DFT results

monoclinic KNa2POS3 in Cm by hybrid DFT (HSE06) (remark: without LO-TO splitting) -> highest zone-center phonon 1046 cm-1
tetragonal Pb2SnSiAs4 in I-4, using the Cd2SnSiAs4 cell parameters by DFT (r2SCAN) (remark: without LO-TO splitting) -> highest zone-center phonon 413 cm-1
tetragonal MgPt2In in P4/mmm by SOGGA (remark: without LO-TO splitting) -> highest zone-center phonon 292 cm-1
rhombohedral Ge2MnSe4 in R-3m by r2SCAN+rVV10 (remark: without LO-TO splitting) -> highest zone-center phonon 259 cm-1
orthorhombic platinum monosilicide in Pnma by DFT (r2SCAN) (remark: without LO-TO splitting) -> highest zone-center phonon 411 cm-1
orthorhombic Cs2PtCl2Br2 in Pmm2 by HISS (remark: without LO-TO splitting) -> highest zone-center phonon 317 cm-1
rhombohedral MnMgC2O6 in R-3 by hybrid DFT (HSE06) (remark: without LO-TO splitting) -> highest zone-center phonon 1482 cm-1
rhombohedral Ga3Al4As7 in R3m by PET-MAD-S 1.6+D3(BJ) (machine-learned potential) (remark: without LO-TO splitting) -> highest zone-center phonon 390 cm-1
hexagonal TiRuGa in P-62m by PET-OMat-S (machine-learned potential) (remark: without LO-TO splitting) -> highest zone-center phonon 303 cm-1
monoclinic GaAl3N4 in C2/m, biaxial ε_∥ = -2%, (001) plane by DFT (r2SCAN) (remark: without LO-TO splitting) -> highest zone-center phonon 781 cm-1
tetragonal KTaAs2 in I-42d by vdW-DF2 (remark: without LO-TO splitting) -> highest zone-center phonon 268 cm-1
orthorhombic Cd2MgSeTe2 in Imm2 by DFT (r2SCAN) (remark: without LO-TO splitting) -> highest zone-center phonon 265 cm-1
trigonal Al4As3Sb in P3m1 by DFT (PBEsol) (remark: without LO-TO splitting) -> highest zone-center phonon 373 cm-1
cubic PtAgZn2 in Fm-3m by PET-OMAD-S (machine-learned potential) (remark: without LO-TO splitting) -> highest zone-center phonon 177 cm-1
orthorhombic B5N3PAs in Imm2, under +2.25% shear between [001] and [100] by DFT (PBEsol) (remark: without LO-TO splitting) -> highest zone-center phonon 1023 cm-1
InSbF6 in C2/m by SevenNet-l3i5+D3(BJ) (machine-learned potential) (remark: without LO-TO splitting) -> highest zone-center phonon 514 cm-1